Calculated properties

amorphous InGaZnO₄, O atom (neighbours Ga at 1.93 Å (which has 5 O), Ga at 2.09 Å (5 O), In at 2.14 Å (5 O); H at 1.77 Å; 1.78 Å from the defect) at an O vacancy holding one H (charge 0; as H on metal; the missing O was bonded to 1 In, 1 Ga and 1 Zn; nearest metals Ga at 1.6 Å, In at 1.8 Å, Ga at 2.6 Å, Ga at 3.5 Å and Ga at 3.6 Å) by HSE06 on r²SCAN geometries (remark: a learned potential made the glass; the structure isn't a minimum in HSE06; this form is never the stable one in HSE06) → s-channel spin population in the atom's projector augmented-wave sphere 0.004 electrons, np↑ − np↓ within the atomic PAW sphere 0.048 electrons